DFT results

crystal, space group, theory, result
AuCaBa₂, "P4mm, No. 99", r2SCAN meta-GGA, net spin moment 0.00 μB per atom
TaGeSi, P4/nmm, r2SCAN meta-GGA, small-sphere absorption in water over the 400–700 nm range 7.2 μm²/μm³; small-sphere absorption in water over the 700–1350 nm range 7.1 μm²/μm³
Ti₂Nd₂O₅S₂, "I4/mmm, No. 139", r2SCAN shifted to the HSE06 gap, n_∞ 2.39; ε_inf 5.69; refractive index n (λ = 589 nm) 2.51; birefringence in the long-wavelength limit 0.013; double refraction for 589 nm light 0.024; photon energy at which the direct absorption coefficient reaches 1 μm⁻¹ 2.81 eV
SnBa₄TeBr₂, "P2/m, No. 10", r2SCAN+rVV10, reflectance (λ = 450 nm) 18 %; reflectance (λ = 550 nm) 21 %; reflectance (λ = 633 nm) 22 %; reflectance (λ = 650 nm) 22 %
C₁₈H₂₆CuN₄O₄, "P1̄, No. 2", r2SCAN+rVV10, C 2p orbital occupancy per atom 2.8; occupied C 2p band center relative to the valence band maximum -5.68 eV; O 2p orbital occupancy per atom 4.7; occupied O 2p band center relative to the valence band maximum -3.68 eV
MgCu2-type Ni₂Y, -, r2SCAN meta-GGA, shortest Ni–Ni bond length 2.52 angstrom; Y–Ni nearest-neighbor distance 2.95 angstrom
GaPd₁₂Sc₃, "P4/mmm, No. 123", r2SCAN meta-GGA, "ε″ (interband, 0.5 eV) 59; ε″ (interband, 0.75 eV) 31; ε″ (interband, 1 eV) 16; ε″ (interband, 1.25 eV) 14; ε″ (interband, 1.5 eV) 17; ε″ (interband, 2 eV) 27"
Ni2In-type YbH₂, -, HSE06 hybrid DFT, calculated smallest direct gap 1.58 eV; calculated E_g (with SOC) 0.00 eV